Computed values

8-layer WSe$_{2}$ nanosheet with atomic planes ordered AbA BcB CaC AbA BcB CaC AbA BcB from bottom to top, stacking listed bottom to top, anions in uppercase / DFT-LDA (remark: not checked against measurements) / site-averaged electrostatic potential difference φ_8 − φ_7 (layers indexed bottom to top) -78.0 mV
8-layer WS$_{2}$ nanosheet with atomic planes ordered AbA BcB CaC AbA BcB CaC AbA BcB from bottom to top, stacking listed bottom to top, anions in uppercase / DFT-LDA (remark: not checked against measurements) / site-averaged electrostatic potential difference φ_8 − φ_7 (layers indexed bottom to top) -91.1 mV